LAK on r²SCAN geometries predicts that an O atom (bonded to 1 In and 2 Ga; 3.13 Å from the defect) at an O vacancy holding two H (charge 0; as two H on metals; the missing O was bonded to 3 In and 1 Ga; nearest metals Ga at 1.9 Å, In at 2.3 Å, In at 2.4 Å, In at 2.8 Å and In at 3.6 Å) in InGaZnO4 (amorphous, low density, 5.53 g/cm³) (remark: such values missed their lab check; a learned potential made the glass; includes a lasting rearrangement of the glass) has a C_Q(¹⁷O) of 3.87 MHz.